DFT results

Task: estimate the r²SCAN+D4 result for As<sub>2</sub>Ge<sub>3</sub>Te<sub>6</sub> (R-3m).
Answer: formation energy 0.00 eV per atom

Q: What does DFT (r2SCAN) give for Cu4InP10 (R3m)?
A: The formation energy is -0.16 eV per atom.

Task: estimate the r²SCAN+rVV10 result for LiN<sub>2</sub>Nb (Pnma).
Answer: formation energy -1.18 eV per atom

Task: estimate the DFT (r2SCAN) result for Ca<sub>2</sub>NiO<sub>6</sub>Os (P2<sub>1</sub>/c).
Answer: formation energy -2.09 eV per atom

Task: estimate the r²SCAN+rVV10 result for CuHoSSe (P3m1).
Answer: formation energy -1.52 eV per atom

Q: What does DFT (r2SCAN) give for InNi<sub>31</sub> (I4/mmm)?
A: The formation energy is 0.01 eV per atom.

Q: What does r²SCAN+rVV10 give for AgAs<sub>7</sub>In<sub>32</sub>P<sub>24</sub> (Cmm2)?
A: The formation energy is -0.30 eV per atom.

Q: What does DFT (r2SCAN) give for AgCuGa<sub>2</sub>O<sub>4</sub> (P-6m2)?
A: The formation energy is -1.46 eV per atom.

Task: estimate the DFT (r2SCAN) result for BeO<sub>48</sub>Pb<sub>15</sub>Zr<sub>16</sub> (Imm2).
Answer: formation energy -2.71 eV per atom

Q: What does DFT (r2SCAN) give for Sn<sub>3</sub>Sr<sub>2</sub>Zn (P6<sub>3</sub>/mmc)?
A: The formation energy is -0.62 eV per atom.

Task: estimate the DFT (r2SCAN) result for AcGa<sub>2</sub>Ir<sub>2</sub> (P4/nmm).
Answer: formation energy -0.79 eV per atom

Q: What does r²SCAN+rVV10 give for KO<sub>3</sub>Sb (Fd-3m)?
A: The formation energy is -1.83 eV per atom.